r2SCAN meta-GGA predicts that Mo₆SnPb (Pm3̄, no. 200) ((001) in-plane biaxial strain of -0.75%) has a D_calc of 11.21 g cm⁻³, a mean nearest-neighbour distance of 2.599 Å, a minimum first-shell coordination distance d_min of Sn of 2.839 Å, a maximum first-shell bond length around tin of 2.865 Å and a lattice strain perpendicular to the (001) planes of 0.533 %. r2SCAN meta-GGA predicts that Y₅S₆ (C2/m, no. 12) has a D_calc of 4.212 g cm⁻³, a mean nearest-neighbour distance of 2.743 Å, an a of 6.760 Å, a lattice parameter b of 11.70 Å, a c of 6.737 Å and a β angle of the conventional unit cell of 109.5 deg.